Q: What does DFT-PBEsol give for WZrSi2 (space group Imm2, No. 44)?
A: The calculated VBM–CBM gap is 0.00 eV.

Task: estimate the DFT-HSE06 result for CuGeSbTe (space group R3m, No. 160) (strained +2.4% in shear between [0001] and [11-20]).
Answer: calculated VBM–CBM gap 0.00 eV

Q: What does r2SCAN+SOC give for FeV (space group Pm-3m) (-1% biaxial strain in the (001) plane) (remark: doubtful)?
A: The calculated VBM–CBM gap is 0.00 eV.

Q: What does DFT-r2SCAN give for Zr4Zn3In (space group P4/mmm, No. 123) (at the lattice parameters of Zr4Au3In)?
A: The calculated VBM–CBM gap is 0.00 eV.